First-principles data

Compound & Case & Method & Remark & F 1s core-electron binding energy shift (ΔCEBE) relative to F bound to C in an isolated CF$_{4}$ molecule [eV] \\
\hline
bare β-Si$_{3}$N$_{4}$ (0001) surface & F atom (bonded to Si of the surface; F-surface Si 1.58 Å) of reacted CF4 (split into CF2 (on N) and 2 × F (on Si)), coverage 0.67 per nm² & PBEsol ΔSCF on r2SCAN+rVV10 geometries & not checked against measurements; the surface is metastable, as it has a lower form; other products may be lower & -4.26 \\